Simulation summary

Au7Cu2 (P-31m) by SevenNet-l3i5 (machine-learned potential) => shear modulus (Hill average) 16.28 GPa, Young's modulus (Hill average) 46.91 GPa, elastic constant C11 152.5 GPa, elastic constant C12 123.7 GPa, elastic constant C13 116.1 GPa, elastic constant C33 169.5 GPa